{"compound": "BaTiNiAs2 (barium titanium nickel arsenide)", "system": "(100)-oriented film, thickness ≈ 12 Å", "method": "DFT-r2SCAN", "remark": "doubtful", "vacuum work function [eV]": 3.80}
{"compound": "SrZn2Ge2 (strontium zinc germanide)", "space_group": "P4/nmm, #129", "system": "(100) face, 8.7 Å thick film", "method": "DFT-r2SCAN", "vacuum work function [eV]": 3.79}
{"compound": "Ir-Co compound Ir2Co", "space_group": "C2/m, #12", "system": "(100) face, 9.3 Å thick film", "method": "DFT (LDA)", "vacuum work function [eV]": 5.54}
{"compound": "Hf-Pt-Ni-In compound HfPtNiIn", "space_group": "F-43m, #216", "system": "(110) face, 4.5 Å thick film", "method": "DFT-HSE06", "vacuum work function [eV]": 4.18}
{"compound": "Ba-Al-Sn compound Ba3Al2Sn2", "system": "(100)-oriented film, about 11 Å thick, with indium in place of the outermost aluminum", "method": "DFT-r2SCAN", "vacuum work function [eV]": 3.35}
{"compound": "La3RuIn", "system": "(10-10) film, about 13 Å thick (on the ordered crystal's own axes), with Sc for the outermost La", "method": "DFT-HSE06", "vacuum work function [eV]": 3.26}
{"compound": "HfZr2Cu", "space_group": "P4/mmm", "system": "(110) surface, 11.1 Å film", "method": "DFT-r2SCAN", "vacuum work function [eV]": 3.84}
{"compound": "NbAs2", "space_group": "C2/m", "system": "(100) surface, 4.1 Å film", "method": "DFT-HSE06", "vacuum work function [eV]": 5.06}